Crystal	Space group	Case	Functional	Remark	Result
the gas-phase dissociative ionization e⁻ + GeMe2(tBu) → GeMe(tBu)⁺ + CH3 + 2 e⁻	-	-	CCSD(T)//ωB97X-D3(BJ)	not checked against measurements	Eth (thermochemical, 0 K) 9.67 eV
CaF2	Fm-3m	interstitial F next to interstitial F, in its lowest form at each charge	DD-r2SCAN	the spin is unsure; the supercell may bias an open shell's anisotropy; not checked against measurements	min. slope of formation energy vs. (001) biaxial tensile strain across orientational variants of the defect, q = +1, EF = VBM -156 meV/%; max. slope of formation energy vs. (001) biaxial tensile strain across orientational variants of the defect, q = +1, EF = VBM -148 meV/%; strain sensitivity of the defect formation energy under [110] uniaxial tensile stress, signed minimum over orientations (q = +1, Fermi level at VBM) -58 meV/%; formation energy change per unit tensile strain under [110] uniaxial stress, highest value over orientations, q = +1, EF at the valence band maximum -24 meV/%
F-43m AlP containing 7.6×10²⁰ cm⁻³ of Se_P defects (3.12% of P sites)	-	periodic array of neutral dopants, at the undoped r2SCAN lattice, no spin-orbit coupling	HSE06 on r2SCAN geometries	not checked against measurements	EF − EC (rigid-band approximation, undoped host at the same electron concentration) 0.363 eV; electronic density of states at EF from the undoped band structure, rigidly filled with the same number of conduction electrons 3.6e+21 per eV per cm³
atomic O adsorbed on Ir(211) precovered with 1.8 CH2CHCH2 per nm²	-	1.09 nm² cell	rev-vdW-DF2	-	total net Bader charge summed over the adsorbate atoms -0.77 e; ΔΦ (after minus before adsorption) 0.27 eV; highest adsorbate normal-mode frequency (harmonic approximation) 568 cm-1
monoclinic HfO2	P21/c	yttrium substituting for hafnium complexed with copper in an interstitial position, charge -1, spin 1/2, about C1 symmetry, nucleus: Y with 7 O at 2.17 to 2.33 Å, part of the defect, 3.39 Å from the atom with the most spin	DD-PBE0 on HSE06 geometries	this charge is never the stable one	Voronoi atomic spin population ρ 0.000 electrons
α-quartz SiO2(10-10) with a vicinal OH density of 7.6 per nm²	-	band of the O-H stretch of hydrogen-bonded OH bonded to Si (3 modes per cell) at the reacting site before the step O-H* + HfCl4 → O-HfCl3* + HCl, 1.3 nm² cell	rev-vdW-DF2	not checked against measurements	infrared band strength per cell for out-of-plane polarisation 2.0 km/mol
CdS	F-43m	in tension along [100], other stresses relaxed	HSE06 on r2SCAN geometries	past the first instability in r2SCAN; on a coarse k-mesh that may miss the band edges	Eg at the highest stress reached with r2SCAN 0.00 eV
Si2H6* dissociation into SiH3SiH2* and H* on the Si-terminated (112) surface of tetragonal MoSi2 with 6.5 preadsorbed Br atoms per nm²	-	1.24 nm² cell	r2SCAN+rVV10//rev-vdW-DF2	the same calculation in rev-vdW-DF2 missed its lab check on clean surfaces' barriers; the layer has a lower arrangement that the search missed; the surface itself rearranges; it binds differently on the clean surface	transition-state destabilisation relative to the clean surface, both energies referenced to the gas (positive = less stable) 0.44 eV
amorphous In-Ga oxide (In:Ga = 2:1)	-	O atom (neighbours In at 2.12 Å (which has 6 O), In at 2.16 Å (5 O), In at 2.20 Å (7 O), In at 2.27 Å (6 O)), defect-free, quenched sample 2, 1 eV broadening, energy scale calibrated to ZnO's measured peak	r2SCAN with a full core hole	not checked against measurements; a learned potential made the glass	peak absorption cross section at the oxygen K edge (1st peak out of 3) 1.09 Mb; O K-edge XANES peak height (absolute cross section, 2nd of 3 peaks) 0.88 Mb; O K-edge XANES peak cross-section (peak 3 of 3) 0.39 Mb
amorphous HfO2 on amorphous Al2O3	-	O atom (bonded to 3 Hf at 2.03 to 2.12 Å; 2.8 Å from the defect's centre; 5.8 Å into the amorphous HfO2 from the other interface) at interstitial H (charge -1; 4.2 Å into the amorphous HfO2 from the interface) in a stack	HSE06 ΔSCF	atoms' shifts narrowly missed their lab check; one small model of the interface; includes a wider rearrangement of the stack	EB − ⟨EB⟩ for O 1s (average taken inside the amorphous HfO2 without the defect) -0.28 eV
amorphous In-Ga-Zn oxide (In:Ga:Zn = 1:3:2)	-	O atom (neighbours Zn at 1.93 Å (which has 5 O), Ga at 1.94 Å (3 O), Zn at 2.10 Å (4 O), Zn at 2.10 Å (4 O); 3.27 Å from the defect) at an O vacancy (charge 0; the missing O was bonded to 2 Ga and 2 Zn; nearest metals Zn at 1.5 Å, Ga at 1.5 Å, Zn at 2.3 Å, Ga at 2.3 Å and Ga at 3.5 Å), 1 eV broadening, energy scale calibrated to ZnO's measured peak	r2SCAN with half a core hole	such values missed their lab check; a learned potential made the glass	X-ray absorption onset E_onset at the O K edge (0.25 Mb criterion) 532.01 eV; centroid energy of the O K-edge absorption spectrum between 528 and 548 eV 538.85 eV; O K-edge XANES peak energy (peak 1 of 2) 535.0 eV; position of the 2nd of 2 oxygen K-edge absorption peaks 543.9 eV
Si2N2O	Cmc21	bismuth substituting for silicon, charge -2, spin 1/2, about C1 symmetry, nucleus: Bi with 1 O at 2.08 Å and 1 N at 2.24 Å, part of the defect and with the most spin	r2SCAN on HSE06 geometries	this charge is never the stable one; the isotropic part lacks core polarization	²⁰⁹Bi isotropic hyperfine parameter a -1838 MHz; anisotropic ²⁰⁹Bi hyperfine constant b (A∥ = a + 2b) 794 MHz
Ge	-	manganese in an interstitial position, at the measured lattice, charge +2, spin 5/2, about Td symmetry, nucleus: Mn with 10 Ge at 2.57 to 2.88 Å, part of the defect and with the most spin	PBEsol on HSE06 geometries	-	Voronoi atomic spin population ρ 3.812 electrons
alpha-Al2O3	-	gallium substituting for aluminum complexed with a missing oxygen atom, charge +1, spin 1/2, about C1 symmetry, nucleus: Al with 5 O at 1.78 to 1.96 Å, 2.88 Å from the atom with the most spin	DD-PBE0 on HSE06 geometries	this charge is never the stable one; the isotropic part lacks core polarization	²⁷Al isotropic hyperfine coupling constant 12.4 MHz; axial part b of the aluminum-27 hyperfine interaction (A∥ = A_iso + 2b) 4.02 MHz
cubic La2O3	Ia-3	titanium in an interstitial position, with the pure elements as reservoirs	rev-vdW-DF2 with HSE06 band edges	a lower state may be missing; an unsure finite-size correction; not checked against measurements	formation energy (EF = Eg/2) -1.31 eV; most stable charge state with the Fermi level at midgap 4 e
interphase-boundary diffusion of Si along coincidence-matched Rh(111)/β-Si3N4(0001)	-	matched at 25:3 surface cells, rotated by 30°, Si3N4 strained by 2% and 2%	RPBE	the same calculation in r2SCAN missed its lab check; an idealized interface	migration energy of the Si–vacancy pair on Rh sites along [-101] 1.80 eV; migration energy of the Si–vacancy pair on Rh sites along [1-21] 1.80 eV; barrier to silicon migration by an interstitial or interstitialcy mechanism along [-101] 1.48 eV; barrier to silicon migration by an interstitial or interstitialcy mechanism along [1-21] 1.48 eV
amorphous In-Ga-Zn oxide (In:Ga:Zn = 3:2:1)	-	O atom (bonded to 3 In and 1 Ga; 2.95 Å from the defect) at interstitial H (charge -1; as H on metal; nearest metals In at 1.8 Å, Ga at 2.5 Å, Zn at 2.7 Å, In at 3.0 Å and Ga at 3.1 Å)	r²SCAN	such values missed their lab check; a learned potential made the glass; usually not the lowest form at this charge	C_Q(¹⁷O) 1.96 MHz; quadrupolar asymmetry parameter ηQ 0.46
pristine Mo(110)	-	band of the antisymmetric deformation of CH3 bonded to Al and Mo (the lower in wavenumber of 2 such; one mode per cell) at the reacting site after the step AlHMe2 → AlMe2* + H*, 1.1 nm² cell	PBEsol	not checked against measurements; the product may have lower forms	infrared band strength per cell for out-of-plane polarisation 0.1 km/mol
bare Cu(111) surface	-	surface Cu atom (bonded to 9 Cu, and to C of the adsorbate; 0.1 Å above the adsorbate-free surface's top heavy atom; one of 3 alike) beside the adsorbed product of the step AlMe2(OiPr) → AlMe(OiPr)* + Me*, coverage 1.14 per nm²	r2SCAN on r2SCAN+rVV10 geometries	the product may have lower forms	ground-state QTAIM charge of Cu 0.12 e; Bader charge of Cu with the core hole (hole charge included) 0.62 e
phosphorus-substituted Al0.67Sc0.33N in the wurtzite structure at an anion-site concentration of 2.08%	-	stress-free, one quasi-random Al32Sc16PN47 cell, uniform polarization reversal through the layered hexagonal structure	HSE06 on r2SCAN+rVV10 geometries	not checked against measurements	energy barrier for polarization reversal 115.8 meV per formula unit
GaN(10-10) surface with every top-layer Ga capped by one NH2 and every top-layer N capped by one H	-	reaction N-GaMe2* + NH2 → N-GaMe(NH2)* + Me (ligand's substitution by a radical; following N-H* + GaMe3 → N-GaMe2* + CH4; the grafted Ga is bonded to one N and one NH2 of the surface), 0.99 nm² cell	r2SCAN+rVV10	-	zero-point energy correction to the activation energy from the adsorbed state 0.05 eV; ΔE_ZPE of the TS with respect to the separated reactants 0.11 eV; zero-point energy correction to the adsorption energy before reaction 0.06 eV; ZPE contribution to the overall reaction energy, with reactants and products both at infinite separation 0.02 eV
a single In adatom at an A step (with a square microfacet) of Ag(111)	-	-	transition-state theory on PBEsol with r2SCAN+rVV10's prefactor	the same calculation in r2SCAN+rVV10 missed its lab check on barriers	hop-over (roll-over) step-descent rate per path at 25 °C 1.1e+07 s⁻¹; hop-over (roll-over) step-descent rate per path at 100 °C 1.1e+08 s⁻¹; hop-over (roll-over) step-descent rate per path at 250 °C 1.4e+09 s⁻¹; hop-over (roll-over) step-descent rate per path at 400 °C 6.1e+09 s⁻¹
GaAs(110), with one OH on each top Ga and one H on each top As	-	Zn atom (in C2H5Zn; bonded to C, and to 2 O of the surface) of the adsorbed product of the step O-H* + ZnEt2 → O-ZnEt* + C2H6, coverage 0.74 per nm²	r2SCAN ΔSCF on r2SCAN+rVV10 geometries	not checked against measurements; the surface is metastable, as it has a lower form; the product may have lower forms	Zn 2p3/2 BE shift referenced to Zn bonded to 2 C in the free diethylzinc molecule -2.28 eV; initial-state part of the Zn 2p3/2 shift (relative to Zn bonded to 2 C in gaseous ZnEt2) -0.76 eV; final-state (screening) part of the Zn 2p3/2 shift (relative to Zn bonded to 2 C in gaseous ZnEt2) -1.52 eV
reaction Ru(EtCp)2* → Ru(cyclo[C(CHCH3)CHCHCHCH])(EtCp)* + H* on Ru(0001)	-	-	harmonic transition-state theory on rev-vdW-DF2	this method missed its lab check on barriers; an adsorbate's ring lies on the surface, and has nearly left its metal	log10 kb (s⁻¹ per site, unit coverages) at 300 °C -7.9